DFT-r2SCAN predicts that monoclinic Ag2 Cu3 Pd4 (C2/m) has a CIELAB lightness L* of 81, a CIE 1976 a* coordinate of 0.00, a yellowness (b*) of 5 and a C* of 5. DFT-r2SCAN predicts that Ni3Al2 (Fdd2) has a CIELAB lightness L* of 76, a CIE 1976 a* coordinate of -1, a yellowness (b*) of 8 and a C* of 8. DFT-r2SCAN gives orthorhombic Au7 Ga2 Zn2 (Imm2) a CIELAB lightness L* of 88, a CIE 1976 a* coordinate of 1, a yellowness (b*) of 2 and a C* of 3. DFT-r2SCAN gives tetragonal Ba2 Cu1 Ge3 Pd4 (P-4m2) a CIELAB lightness L* of 77, a CIE 1976 a* coordinate of -1, a yellowness (b*) of 15 and a C* of 15. DFT-r2SCAN gives monoclinic Mg3 Rh2 Y4 (P2/m) a CIELAB lightness L* of 80, a CIE 1976 a* coordinate of 0.00, a yellowness (b*) of 6 and a C* of 6. DFT-r2SCAN predicts that orthorhombic Al1 Au3 Cu4 (Immm) has a CIELAB lightness L* of 84, a CIE 1976 a* coordinate of 7, a yellowness (b*) of 15 and a C* of 16. DFT-r2SCAN predicts that tetragonal Ag4 Al1 Zn4 (I4/mmm) has a CIELAB lightness L* of 89, a CIE 1976 a* coordinate of 0.00, a yellowness (b*) of 2 and a C* of 2. DFT-r2SCAN gives tetragonal Bi1 Cu4 Sb3 Sr2 (P-4m2) a CIELAB lightness L* of 70, a CIE 1976 a* coordinate of -3, a yellowness (b*) of -8 and a C* of 9. DFT-r2SCAN predicts that tetragonal Ge3 Rh4 Sn1 Sr2 (P-4m2) has a CIELAB lightness L* of 78, a CIE 1976 a* coordinate of 1, a yellowness (b*) of 7 and a C* of 7. DFT-r2SCAN gives tetragonal Ag1 Mg5 (P4/mmm) a CIELAB lightness L* of 95, a CIE 1976 a* coordinate of -1, a yellowness (b*) of -1 and a C* of 1. DFT-r2SCAN predicts that Mg3Pd (P63/mmc) has a CIELAB lightness L* of 84, a CIE 1976 a* coordinate of 3, a yellowness (b*) of 2 and a C* of 4. DFT-r2SCAN gives monoclinic Mg2 Pd2 Sc1 Zn2 (C2/m) a CIELAB lightness L* of 85, a CIE 1976 a* coordinate of 1, a yellowness (b*) of 8 and a C* of 8. DFT-r2SCAN gives CaLaAg2 (P4/mmm) a CIELAB lightness L* of 75, a CIE 1976 a* coordinate of -1, a yellowness (b*) of 1 and a C* of 1. DFT-r2SCAN predicts that rhombohedral Ge1 Ir3 Y2 (R-3m) has a CIELAB lightness L* of 81, a CIE 1976 a* coordinate of -1, a yellowness (b*) of 5 and a C* of 5. r2SCAN+rVV10 gives rhombohedral Cu1 Te3 (R-3m) a CIELAB lightness L* of 95, a CIE 1976 a* coordinate of -1, a yellowness (b*) of 0.00 and a C* of 1. DFT-r2SCAN gives rhombohedral Au2 Ca3 Ga7 (R-3m) a CIELAB lightness L* of 85, a CIE 1976 a* coordinate of -1, a yellowness (b*) of 6 and a C* of 6. DFT-r2SCAN predicts that monoclinic As1 S3 Sc6 Se2 (C2/m) has a CIELAB lightness L* of 58, a CIE 1976 a* coordinate of 21, a yellowness (b*) of 14 and a C* of 26. DFT-r2SCAN predicts that Y2ScSnC (P4/mmm) has a CIELAB lightness L* of 72, a CIE 1976 a* coordinate of 1, a yellowness (b*) of 2 and a C* of 2. DFT-r2SCAN predicts that Zr6InAl (Pm-3) has a CIELAB lightness L* of 82, a CIE 1976 a* coordinate of 2, a yellowness (b*) of -1 and a C* of 2. DFT-r2SCAN predicts that orthorhombic Ir1 Rh3 (Cmmm) has a CIELAB lightness L* of 92, a CIE 1976 a* coordinate of -1, a yellowness (b*) of 3 and a C* of 3. DFT-r2SCAN predicts that Ti6Sn2N (Fm-3m) has a CIELAB lightness L* of 77, a CIE 1976 a* coordinate of 1, a yellowness (b*) of 5 and a C* of 5. DFT-r2SCAN predicts that monoclinic Mg1 Pd2 (C2/m) has a CIELAB lightness L* of 82, a CIE 1976 a* coordinate of 0.00, a yellowness (b*) of 4 and a C* of 4. DFT-r2SCAN predicts that monoclinic Ir2 La3 Zn4 (C2/m) has a CIELAB lightness L* of 76, a CIE 1976 a* coordinate of 3, a yellowness (b*) of -2 and a C* of 3. DFT-r2SCAN predicts that γ-Nb<sub>4</sub>N<sub>3</sub> has a CIELAB lightness L* of 83, a CIE 1976 a* coordinate of -1, a yellowness (b*) of 3 and a C* of 4. DFT-r2SCAN gives Y2NbPd9 (P4/mmm) a CIELAB lightness L* of 79, a CIE 1976 a* coordinate of 5, a yellowness (b*) of 1 and a C* of 5. DFT-r2SCAN predicts that tetragonal Ba1 Ge1 In1 Rh1 (P4/nmm) has a CIELAB lightness L* of 75, a CIE 1976 a* coordinate of 6, a yellowness (b*) of 3 and a C* of 7. DFT-r2SCAN gives CaCu4Ag (F-43m) a CIELAB lightness L* of 81, a CIE 1976 a* coordinate of 3, a yellowness (b*) of 0.00 and a C* of 3. DFT-r2SCAN predicts that tetragonal As1 B2 Mg2 Ni5 (P4/mbm) has a CIELAB lightness L* of 78, a CIE 1976 a* coordinate of -1, a yellowness (b*) of 5 and a C* of 5. DFT-r2SCAN gives orthorhombic Gd1 Ge1 Sn1 (Cmcm) a CIELAB lightness L* of 76, a CIE 1976 a* coordinate of 2, a yellowness (b*) of 3 and a C* of 4. DFT-r2SCAN gives orthorhombic Cu4 La1 Y1 (Immm) a CIELAB lightness L* of 83, a CIE 1976 a* coordinate of 9, a yellowness (b*) of 21 and a C* of 23. DFT-r2SCAN gives Mo6Cr7 (R-3m) a CIELAB lightness L* of 82, a CIE 1976 a* coordinate of 1, a yellowness (b*) of -1 and a C* of 2. DFT-r2SCAN gives tetragonal Au4 Ge3 In1 La2 (P-4m2) a CIELAB lightness L* of 78, a CIE 1976 a* coordinate of 2, a yellowness (b*) of 3 and a C* of 3.